DFT results

With RPBE-D3//r2SCAN+rVV10, we obtain for NH3 on (2×2)-reconstructed GaAs(100) with one H per surface As dimer (0.78 intact molecules per nm²) (remark: not checked against measurements) an adsorption energy E_ads (negative = exothermic) of -0.30 eV.
With ωB97M-V/C-PCM//B3LYP-D4, we obtain for the aqueous cleavage of the Si-N bond of Si(OH)3-NHSiH3 (a cluster model of silicon nitride) by OH⁻ with N(CH3)4⁺ (3 further explicit waters, etchant at 1 mol/L, its parts already together, associative path) (remark: this method missed its lab check) a Gibbs energy change ΔG for forming the prereaction complex from the separated reactants at 25 °C of -33.2 kJ mol⁻¹, a Gibbs free energy of the first transition state (Si-O bond formation) relative to the separated reactants at 25 °C of 26.6 kJ mol⁻¹, a relative free energy ΔG of the adduct IM1 at 25 °C (separated reactants taken as zero) of 1.2 kJ mol⁻¹, a ΔG(separated reactants → TS2) at 25 °C (H transfer) of 33.2 kJ mol⁻¹, a Gibbs free energy of the second intermediate (adduct) relative to the separated reactants at 25 °C of 25.3 kJ mol⁻¹ and a Gibbs free energy of the product complex relative to the separated reactants at 25 °C of -51.2 kJ mol⁻¹.